First-principles data

| Crystal | Space group | Case | Method | Remark | Result |
|---|---|---|---|---|---|
| CaC2-type lutetium dicarbide(100) | - | 5.3 Å thick layer | DFT-r2SCAN | - | WF 3.32 eV |
| tetragonal iron dichloride(100) | P4₂/mnm | 5.9 Å thick layer | DFT-PBE | not the ground state; doubtful | near-Fermi-level density of states (DOS, window half-width ≈ 0.2 eV) 0.891 states/eV per atom |
| zirconium sulfocarbide MAX phase | - | Hᵢ⁰ center, periodic cell with 32 atoms | DFT-PBEsol | - | largest displacement of a host atom 0.179 Å |
| rhombohedral Al₃GaO₆ | R3 | Sn_Al center (site 1 of 3), 1 of 12 replaced | DFT-PBEsol | - | unit cell dimension a 4.900 Å; lattice constant c 13.26 Å; mean dopant–neighbour distance over the 6 closest atoms 2.167 Å; volumetric strain based on volume per atom 3.876 % |